Simulation summary

LDA gives a Co substitutional on Bi in tetragonal zircon bismuth orthovanadate (I41/amd) (25% Co doping) a cell spin magnetic moment of 4 μ_B and a maximum site-projected spin moment of 2.737 μ_B.
MACE-MPA-0 (machine-learned potential) predicts that Ti4AuGaC2 (11-20) (P-6m2) (film thickness 7.6 Å) has a specific surface energy of 2.09 J m-2.
HSE06+D3 gives a two-dimensional structure of CdI2-type vanadium dibromide (4-layer) (remark: not the ground state) a maximum site-projected spin moment of 2.697 μ_B.
OFR2 gives a Mg substitutional on Ga in ScZnGaO4 (Imma) (substitution level 1/4) (remark: doubtful: it includes the strain energy of another functional's geometry) an energy of substitution of 0.26 eV.
r2SCAN gives a Ge substitutional on As in Sr2As (I4/mmm) (substitution level 1/10) a unit-cell edge length a of 4.830 Å, a lattice constant c of 16.95 Å, a doped-site bond distance d_avg, averaged over the 9 nearest neighbours of 3.348 Å and a volume change per atom of 0.020 %.
HSE06 gives ordered LiAl0.5Ga0.5Se2 (P-42m) a crystal density of 3.850 g/cm^3, a mean nearest-neighbour distance of 2.437 Å, an avg. distance from Ga to its 4 NNs of 2.432 Å and an avg. distance from Al to its 4 NNs of 2.407 Å.
PBEsol gives LaAuS2 (010) (C2/m) (film thickness 11.5 Å) an ionization potential of 5.01 eV.
PBEsol gives the (100) surface of NaAcPb2S4 (I4/mmm) (5.9 Å film) a specific surface energy of 0.29 J m-2.
mBEEF predicts that TiNbSi (10-10) (P-62m) (film thickness 11.7 Å) has an electronic density of states near the Fermi level (within about 0.2 eV) of 0.737 states/eV per atom.
r2SCAN predicts that Al3AsSb2 (10-10) (P63mc) (film thickness 11.0 Å) has an electron affinity of 3.95 eV.
HSE06 predicts that a Sn substitutional on P in SrPS3 (P21/c) (12.5% Sn doping) has a calculated widest DOS gap near the Fermi level EF of 2.761 eV, a calculated E_LUMO − E_HOMO of 1.049 eV, a cell spin magnetic moment of 1 μ_B and a maximum site-projected spin moment of 0.112 μ_B.
HSE06 predicts that LaFe2Si (11-20) (R-3m) (film thickness 4.0 Å) (remark: doubtful: it includes the strain energy of another functional's geometry) has a specific surface energy of 1.24 J m-2.
r2SCAN+SOC predicts that the (110) surface of Ir3PtAl4 (P4/mmm) (6.2 Å film) has an electronic density of states near the Fermi level (within about 0.2 eV) of 0.537 states/eV per atom.
PBEsol predicts that neutral Mn on the Ca site in Ca2MnWN4 (Pmn21) (32-atom supercell, elemental reference states) has a formation enthalpy of 2.80 eV.
r2SCAN predicts that Pu2Pd2In (100) (P4/mbm) (film thickness 11.1 Å) (remark: not the ground state) has a vacuum work function of 3.04 eV.
HSE06 predicts that a neutral Cu vacancy (next to 2 Cu, 4 Pt and 6 Zn) in Pt2Cu3Zn3 (Pmmm) (32-atom cell, from the pure elements) (remark: doubtful: it includes the strain energy of another functional's geometry) has a formation enthalpy of 0.88 eV.